DFT results

| compound | space group | case | theory | result | experiment |
|---|---|---|---|---|---|
| chalcopyrite CuAlS2 | I-42d | - | GGA-PBEsol | calculated band gap 1.8 eV | band gap 3.49 eV (chalcopyrite, direct) |
| MgIr2Al | Fm-3m | - | r²SCAN | lowest optical phonon at the zone centre (negative if imaginary) 156.4 cm⁻¹ | - |
| TaGe | F-43m | - | GGA-PBEsol | volume 24 Å³/atom | - |
| Sc2BiFeO6 | Cm | +2% biaxial strain in the (001) plane | HSE | calculated band gap 3.1 eV | - |